DFT results

r2SCAN+SOC predicts that Ta2Mn (space group I4/mmm) has an electronic density of states near the Fermi level (within about 0.2 eV) of 0.350 states/eV per atom. GGA-PBEsol predicts that the (001) surface of In2Se (space group C2/m) (12.2 Å film) has an E_surf of 0.36 J/m². GFN1-xTB (tight binding) predicts that v_Si^{×} (site 3 of 6) in Sn2Si6C5Ge3 (space group Pm, no. 6) (32 atoms/cell) has an electronic density of states near the Fermi level (within about 0.4 eV) of 0.171 states/eV per atom. r²SCAN predicts that a neutral Rb vacancy in Rb2CdPb (space group Cmcm) (32-atom cell) (remark: doubtful: the moment doesn't fit the electron count, so bands are partly filled on this k-mesh) has a total magnetic moment per cell of 0.750 Bohr magnetons and a highest spin magnetic moment among all atomic sites of 0.138 Bohr magnetons. GGA-PBEsol predicts that a (001)-oriented Cu2Al surface (space group Cmcm, no. 63) (10.6 Å thin film) has a WF of 4.77 eV. r2SCAN+rVV10 gives HfZrWTiTe8 (space group C2) an E_f of -0.65 eV/atom. r2SCAN+rVV10 predicts that As_N in Li8N2Te (space group I41md, no. 109) (substituted fraction x = 1/8) has a calculated widest band gap in the vicinity of the Fermi level of 2.432 eV and a calculated occupied-unoccupied gap of 2.432 eV. GGA-PBEsol predicts that a (100)-oriented MgAgCu2 surface (space group I-4m2, no. 119) (3.8 Å thin film) has a calculated energy gap of 0.00 eV. PET-OMAD-S (machine-learned potential) predicts that a (110)-oriented ZrAgAl surface (space group Cmcm, no. 63) (9.1 Å thin film) has an E_surf of 1.73 J/m². WC+SOC gives Co2ZrSi2 (space group I4/mmm) an electronic density of states near the Fermi level (within about 0.4 eV) of 0.583 states/eV per atom. HSE predicts that the (10-10) surface of Ni2CuIn2 (space group P-3m1) (14.3 Å film) has a calculated energy gap of 0.00 eV. PET-OMat-S (machine-learned potential) gives TiTaMo4 (space group Cmmm, no. 65) an E_f of -0.16 eV/atom. HSE gives a (100)-oriented BeHgS2 surface (space group Pna21, no. 33) (6.4 Å thin film) a calculated minimum direct energy gap of 3.018 eV. rSCAN predicts that K_Sr in SrH2O2 (space group Pnma, no. 62) (substituted fraction x = 1/8) (remark: doubtful: it includes the strain energy of another functional's geometry) has a substitution energy E_sub of 5.52 eV. r2SCAN+rVV10 predicts that MnFeB2 (space group Amm2, no. 38) has an electronic density of states near the Fermi level (within about 0.2 eV) of 0.359 states/eV per atom, a ⟨v_F⟩ of 4.351 10⁵ m/s, a spin polarization P close to the Fermi level of -18.04 % and a highest spin magnetic moment among all atomic sites of 2.536 Bohr magnetons. HSE predicts that Cl_S (next to 4 Bi) in SrBi2S4 (space group Cmcm, no. 63) (substituted fraction x = 1/16) (remark: doubtful: the cell's symmetry or starting geometry may have kept it from a lower structure) has a calculated widest band gap in the vicinity of the Fermi level of 1.233 eV and a calculated occupied-unoccupied gap of 0.000 eV. SOGGA predicts that Hf5TiN6 (space group P-6m2, no. 187) has an electronic density of states near the Fermi level (within about 0.4 eV) of 0.253 states/eV per atom. r2SCAN+rVV10 predicts that a (100)-oriented FeCo5Ni2 surface (space group I4/mmm, no. 139) (3.5 Å thin film) has an electronic density of states near the Fermi level (within about 0.2 eV) of 0.832 states/eV per atom and a highest spin magnetic moment among all atomic sites of 3.221 Bohr magnetons. r²SCAN predicts that Li_Ga in Zr2GaC (space group R3m, no. 160) (substituted fraction x = 1/7) has a substitution energy E_sub of 1.85 eV. EV93 predicts that a neutral S vacancy (site 3 of 6) in a sheet of TaSn3S6Se2 (36-atom cell) has an electronic density of states near the Fermi level (within about 0.4 eV) of 0.224 states/eV per atom. PET-OMat-S (machine-learned potential) gives Cd4TeS2Se (space group Cm, no. 8) a bulk modulus of 45 GPa. r²SCAN predicts that Cu_Tl^{×} in CuTl2PbN6O12 (space group Fmmm, no. 69) (44 atoms/cell) (remark: doubtful: the average over energy may be far from the value at the Fermi level itself, and can even change the other way) has an electronic density of states near the Fermi level (within about 0.4 eV) of 0.091 states/eV per atom and a spin polarization P close to the Fermi level of -56.56 %. PBEsol+D3(BJ) predicts that a (100)-oriented Cs2CaCl2I2 surface (space group I4/mmm, no. 139) (13.5 Å thin film) has a valence band maximum below the vacuum level of 4.98 eV. BEEF-vdW predicts that Ir_Pd^{×} (4-fold site) in Ca2IrPd3Ga4 (space group P-4m2, no. 115) (relative to the pure elements, supercell of 30 atoms) (remark: doubtful: it includes the strain energy of another functional's geometry) has an E_f of 0.27 eV.